Calculated properties

Formula  Case  Method  Remark  Result
amorphous InGaZnO4  O atom (bonded to 1 In, 1 Ga and 1 Zn; 2.51 Å from the defect) at an O vacancy holding one H (charge -1; as H on metal; the missing O was bonded to 2 In, 1 Ga and 1 Zn; nearest metals Zn at 1.6 Å, Ga at 2.2 Å, In at 2.4 Å, Ga at 3.1 Å and In at 3.3 Å)  HSE06 on r2SCAN geometries  such values missed their lab check; a learned potential made the glass; metals trap two of the electrons, and in HSE06 such forms are almost never as stable as charge +1  ¹⁷O quadrupolar coupling constant C_Q 2.88 MHz
amorphous SiO2 with a surface Si-CH3 density of 4.1 nm⁻²  etch step (*O)3Si(CH3) + HCl(g) → (*O)2SiCl(CH3) + *OH (HCl breaking the Si-O back bond), Si site with initial Si-O bond lengths of 1.61, 1.64 and 1.66 Å and Si-C of 1.84 Å, cleavage of the 1.66 Å bond, 1.45 nm² surface cell  r2SCAN+rVV10  one patch of a glass that a learned potential made; one site of one small amorphous model  Si-Cl distance at the transition state (a bond that the reaction forms) 2.42 Å; O-H distance at the transition state (a bond that the reaction forms) 1.01 Å; scissile Cl–H bond length in the transition structure 1.91 angstrom; scissile Si–O bond length in the transition structure 1.97 angstrom
reaction Si(CH3)(N(C(CH3)(NCH3))(CH3))* → SiN(C(CH3)(NCH3))(CH3)* + CH3* on Ru(0001)  -  r2SCAN+rVV10//rev-vdW-DF2  not checked against measurements  energy of reaction with all species adsorbed separately 0.25 eV
amorphous HfO2 surface with an OH density of 6.7 nm⁻²  reaction PH2(tBu) → C4H10P* + H* (by P-H scission, with the H going to the surface's O; PH2(tBu) = (tert-butyl)phosphine), 1.19 nm² surface unit cell  ωB97M-V//r2SCAN+rVV10  r2SCAN+rVV10 missed its lab check on barriers; one patch of a glass that a learned potential made; other bonds change too  activation barrier relative to the adsorbed state 1.29 eV; ΔE_TS (vs. separated reactants) 0.22 eV